DFT results

TiAsTe (space group Immm) by r²SCAN+rVV10 => elongation of the Wulff polyhedron 1.18, flatness of the equilibrium crystal habit 1.69, relative area of the most exposed facet family in the Wulff construction 58 %, ⟨γ⟩_Wulff 0.777 J m⁻², formation energy of a 5 nm nanoparticle -0.655 eV per atom, sphericity of the Wulff shape 0.84